- TiTe5 bilayer: r2SCAN+rVV10 normal traction–separation stiffness 44.3 GPa/nm, tangential stiffness 5.12 GPa/nm, spacing between the closest atomic planes of the two layers 2.19 Å
- NbCoTe4 bilayer: r2SCAN+rVV10 normal traction–separation stiffness 55.5 GPa/nm, tangential stiffness 20.0 GPa/nm, spacing between the closest atomic planes of the two layers 2.92 Å
- HfTe2 bilayer: r2SCAN+rVV10 normal traction–separation stiffness 52.5 GPa/nm, tangential stiffness 19.5 GPa/nm, spacing between the closest atomic planes of the two layers 3.29 Å
- Nb3WSe8 bilayer: r2SCAN+rVV10 normal traction–separation stiffness 76.9 GPa/nm, tangential stiffness 19.4 GPa/nm, spacing between the closest atomic planes of the two layers 3.07 Å
- TaCo2Te2 bilayer: r2SCAN+rVV10 normal traction–separation stiffness 54.5 GPa/nm, tangential stiffness 13.7 GPa/nm, spacing between the closest atomic planes of the two layers 3.54 Å
- LiOH bilayer: r2SCAN+rVV10 (remark: this method failed a lab check: normal stiffness) normal traction–separation stiffness 62.7 GPa/nm
- TiSe2 bilayer: r2SCAN+rVV10 normal traction–separation stiffness 66.4 GPa/nm, tangential stiffness 22.3 GPa/nm, spacing between the closest atomic planes of the two layers 3.06 Å
- bilayer LaOI: r2SCAN+rVV10 (remark: this method failed a lab check: normal stiffness) normal traction–separation stiffness 29.6 GPa/nm
- BiOBr bilayer: r2SCAN+rVV10 (remark: this method failed a lab check: normal stiffness) normal traction–separation stiffness 40.4 GPa/nm
- Bi bilayer: r2SCAN+rVV10 (remark: this method failed a lab check: normal stiffness) normal traction–separation stiffness 59.6 GPa/nm
- GeAs bilayer: r2SCAN+rVV10 (remark: this method failed a lab check: normal stiffness) normal traction–separation stiffness 33.9 GPa/nm
- bilayer FeOCl: r2SCAN+rVV10 (remark: this method failed a lab check: normal stiffness) normal traction–separation stiffness 41.4 GPa/nm
- PbO bilayer: r2SCAN+rVV10 (remark: this method failed a lab check: normal stiffness) normal traction–separation stiffness 44.7 GPa/nm
- TiS2 bilayer: r2SCAN+rVV10 normal traction–separation stiffness 70.7 GPa/nm, tangential stiffness 22.5 GPa/nm, spacing between the closest atomic planes of the two layers 2.95 Å
- bilayer LaOBr: r2SCAN+rVV10 (remark: this method failed a lab check: normal stiffness) normal traction–separation stiffness 56.0 GPa/nm